When Sr2IrO4 (P-62m) is calculated with r²SCAN, the heat of formation is -2.13 eV per atom.
When Ca3PbTe4 (Pm-3m) is calculated with r2SCAN+rVV10, the heat of formation is -1.56 eV per atom.
We ran r²SCAN on NiZn2 (Immm) and found that its heat of formation is -0.17 eV per atom.
We ran HSE06 on La3ThO5N (P-3m1) and found that its heat of formation is -3.19 eV per atom.
When In4SCl3 (Pm-3m) is calculated with r2SCAN+rVV10, the heat of formation is -0.72 eV per atom.
We ran r²SCAN on CaAl9Bi2Sb7Te (R3m) and found that its heat of formation is -0.35 eV per atom.
When Pt3Bi2S2 (I213) is calculated with r²SCAN, the heat of formation is -0.38 eV per atom.
We ran HSE06+D3 on BiGeSe3 (R-3) and found that its heat of formation is -0.36 eV per atom.
We ran r2SCAN+rVV10 on Au2S (Pn-3m) and found that its heat of formation is -0.03 eV per atom.
When La6Al6Sn36Sb11 (P-3m1) is calculated with r²SCAN, the heat of formation is -0.33 eV per atom.
We ran HSE06 on MnAl3Sb3Se (R3m) and found that its heat of formation is -0.46 eV per atom.
When K8ZnTe2Se4 (I-4) is calculated with HSE06+D3, the heat of formation is -1.12 eV per atom.